{"compound": "Ag-Cu compound AgCu₆", "space_group": "Immm", "system": "(010) slab, 7.0 Å thick", "method": "DFT-PBEsol", "work function φ [eV]": 4.5}
{"compound": "Nb6Mo5Al", "space_group": "Immm", "system": "(001) surface, 6.8 Å film", "method": "hybrid DFT (HSE06)", "work function φ [eV]": 4.9}
{"compound": "Ir-Ni compound Ir₄Ni", "space_group": "I4/m", "system": "(100) slab, 6.0 Å thick", "method": "vdW-DF-cx", "work function φ [eV]": 5.1}
{"compound": "TiWNi2Si2", "space_group": "P21/m", "system": "(100) surface, 12.1 Å film", "method": "DFT (r2SCAN)", "work function φ [eV]": 2.9}
{"compound": "Mg-Hf-Zr compound MgHf₂Zr", "space_group": "P4mm", "system": "(110) slab, 10.9 Å thick", "method": "rev-vdW-DF2", "work function φ [eV]": 4.0}
{"compound": "Mg-Sc-Al compound MgSc₄Al₅", "space_group": "P4/mmm", "system": "(101) slab, 9.3 Å thick", "method": "DFT (r2SCAN)", "work function φ [eV]": 3.7}
{"compound": "Sr-Ca-Ni compound SrCaNi₃", "space_group": "P3m1", "system": "(11-20) slab, 8.0 Å thick", "method": "DFT-PBEsol", "work function φ [eV]": 3.1}
{"compound": "Pd-Au-In compound Pd₅AuIn₆", "space_group": "P2/m", "system": "(001) slab, 14.0 Å thick", "method": "DFT-PBEsol", "work function φ [eV]": 4.5}
{"compound": "Y-Cu-Pb compound YCuPb", "system": "(10-10)-oriented film, around 8 angstroms thick, outermost copper swapped out for silver", "method": "hybrid DFT (HSE06)", "work function φ [eV]": 4.5}
{"compound": "Fe-Co-Ni compound FeCoNi₄", "space_group": "Pmm2", "system": "(110) slab, 8.0 Å thick", "method": "SOGGA", "work function φ [eV]": 5.1}
{"compound": "YRh3P", "space_group": "I4mm", "system": "(100) surface, 7.9 Å film", "method": "vdW-DF-C09", "work function φ [eV]": 4.0}
{"compound": "Au-Cu compound Au₂Cu", "space_group": "I4/mmm", "system": "(001) slab, 21.9 Å thick", "method": "r²SCAN+SOC", "work function φ [eV]": 5.0}
{"compound": "Y-Ru-Ni compound Y₅Ru₄Ni", "space_group": "P4/mmm", "system": "(110) slab, 7.1 Å thick", "method": "OFR2", "work function φ [eV]": 3.8}
{"compound": "MnNi2", "space_group": "I41/amd", "system": "(001) surface, 21.5 Å film", "method": "HSEsol", "work function φ [eV]": 4.5}
{"compound": "MnS2", "space_group": "P-3m1", "system": "sheet, 1 layer", "method": "rVV10", "work function φ [eV]": 5.9}
{"compound": "Ca-La compound Ca₃La₄", "system": "(101)-oriented film, thickness ≈ 11 Å, indexed as {771} in the underlying cubic cell", "method": "SG4", "work function φ [eV]": 2.8}
{"compound": "Pt₂Zn₄AlSi (platinum zinc aluminum silicide)", "space_group": "P-6m2", "system": "(11-20) slab, 6.3 Å thick", "method": "BLYP", "work function φ [eV]": 4.1}
{"compound": "Y5S6", "space_group": "C2/m", "system": "(010) surface, 17.3 Å film", "method": "DFT (LDA)", "work function φ [eV]": 3.2}
{"compound": "Zr-Ru-Ni compound Zr₅Ru₄Ni", "space_group": "P4/mmm", "system": "(110) slab, 6.8 Å thick", "method": "DFT (r2SCAN)", "work function φ [eV]": 4.2}
{"compound": "Nb-Ni compound NbNi₈", "space_group": "I4/mmm", "system": "(100) slab, 3.7 Å thick", "method": "DFT (r2SCAN)", "remark": "doubtful", "work function φ [eV]": 4.4}
{"compound": "NbPt2", "space_group": "Immm", "system": "(110) surface, 4.6 Å film", "method": "hybrid DFT (HSE06)", "work function φ [eV]": 4.7}
{"compound": "Sc-Pd-Sn compound Sc₂Pd₃Sn₂", "space_group": "R3m", "system": "(11-20) slab, 11.3 Å thick", "method": "DFT (LDA)", "work function φ [eV]": 3.9}
{"compound": "NaNiO₂ (sodium nickel oxide)", "space_group": "P2₁/c", "system": "(010) slab, 4.5 Å thick", "method": "PBEsol+U+SOC", "work function φ [eV]": 4.3}
{"compound": "FeRh₄Si₂ (iron rhodium silicide)", "space_group": "R-3m", "system": "(10-11) slab, 3.5 Å thick", "method": "vdW-DF-C09", "work function φ [eV]": 4.4}
{"compound": "FeNi₃P₂ (iron nickel phosphide)", "space_group": "C2/c", "system": "(110) slab, 13.5 Å thick", "method": "DFT (LDA)", "work function φ [eV]": 5.0}
{"compound": "RhNi₂Te₆ (rhodium nickel telluride)", "space_group": "P-31m", "system": "(10-10) slab, 17.5 Å thick", "method": "r²SCAN+rVV10", "work function φ [eV]": 5.1}
{"compound": "Nb-Cr-Mn compound Nb₅CrMn₄", "space_group": "P4/mmm", "system": "(110) slab, 8.6 Å thick", "method": "r²SCAN+rVV10", "work function φ [eV]": 4.6}
{"compound": "ZnMoN₂ (zinc molybdenum nitride)", "space_group": "P6₃/mmc", "system": "(11-20) slab, 7.2 Å thick", "method": "SG4", "work function φ [eV]": 3.8}
{"compound": "Bi₄Sb₂SeTe₈", "system": "neutral bismuth monovacancy (V(Bi)) (next to 2 Se and 4 Te) in a sheet, 30-atom supercell", "method": "DFT-PBEsol", "remark": "doubtful: the cell, or its vacuum, may be too small for this result", "work function φ [eV]": 5.2}
{"compound": "NbCoGe (niobium cobalt germanide)", "space_group": "P6₃mc", "system": "(11-20) slab, 8.0 Å thick", "method": "DFT-PBEsol", "work function φ [eV]": 4.6}
{"compound": "PdFeOTe", "space_group": "P4/nmm", "system": "(101) surface, 7.0 Å film", "method": "BEEF-vdW", "work function φ [eV]": 4.8}
{"compound": "PtAuAgZn", "space_group": "P4mm", "system": "(110) surface, 6.1 Å film", "method": "hybrid DFT (HSE06)", "work function φ [eV]": 4.8}